Task: estimate the DFT-PBEsol result for Mg2ZnO3 (P-3m1) (+3% biaxial strain in the (0001) plane).
Answer: electron effective mass 0.29 m_e

Task: estimate the TPSS result for ordered Ga₀.₄Al₀.₆Sb (I4̄m2) (at 6 GPa).
Answer: electron effective mass 0.27 m_e

Task: estimate the vdW-DF2 result for ordered GaTe₀.₂₅Se₀.₂₅S₀.₅ (P3m1) (+1.6% biaxial strain in (0001), no Poisson relaxation) (remark: doubtful: the gap is so narrow that the bands may be inverted).
Answer: electron effective mass 0.10 m_e

Q: What does DFT-PBE give for ordered Ba₀.₅Sr₀.₅TiO₃ (Fm3̄m) (uniaxial strain ∥ [111]: -1.5%)?
A: The electron effective mass is 0.54 m_e.